Simulation summary

A substitutional Hf atom (11-fold site) in Ti [P6/mmm, hexagonal] (11.1% Hf) was studied in DFT-PBE, where its N(E) within ~0.4 eV of EF equals 1.131 states/eV per atom.
Within PBE+D3, the (010) facet of Si4C3Ge [Cm, monoclinic] (8.1 Å film) is found to have an electron affinity χ of 4.23 eV.
Within DFT-PBE, the (111) facet of L12 NiFe3 [Pm-3m, cubic] (4.0 Å film) is found to have a N(E) within ~0.2 eV of EF of 1.162 states/eV per atom, a spin polarisation near the Fermi level of -68.61 % and a maximum site-projected spin moment of 2.685 Bohr magnetons.
A sheet of InS was studied in DFT-PBE, where its IP equals 6.36 eV.
TiMoN2 [P-6m2] was studied in DFT-PBEsol, where its unit cell dimension a equals 2.838 Å and its unit cell dimension c equals 5.524 Å.
Within DFT-HSE06, Cs3KNa4Se4 [P-43m] (remark: doubtful: it includes the strain energy of another functional's geometry) is found to have a mixing energy relative to KNaSe and CsNaSe in the F-43m structure of 6.189 meV per atom.
The (110) surface of CoPtAgAl [F-43m] (8.6 Å film) was studied in EAM (force field), where its surface energy per unit area equals 1.00 J/m2.
The (110) facet of B3 MgSe (12.6 Å film) was studied in rSCAN, where its computed bandgap energy equals 3.30 eV. In experiments on bulk MgSe (zinc blende, F-43m), the band gap is 4.05 eV (300 K).
A sheet of InI [Cmcm] (1 layer) was studied in HSE06@PBE, where its electron affinity χ equals 2.39 eV.
Within DFT-PBEsol, Ruddlesden-Popper RuBa2O4 is found to have a V/N of 14.7 Å³/atom.
Within DFT (LDA), the (010) surface of PtNiSi2 [Pmc21] (5.9 Å film) (remark: doubtful: it includes the strain energy of another functional's geometry) is found to have a surface energy per unit area of 2.39 J/m2.
Within DFT-PBEsol, Na replacing Ag (3-fold site) in Pb2Ag5O6 [P-31m, trigonal] (1 in 10) is found to have a unit cell dimension a of 5.947 Å, a unit cell dimension c of 6.405 Å, an average distance from the dopant site to its 3 nearest neighbors of 2.270 Å and a per-atom volume change ΔV/V0 of 0.749 %.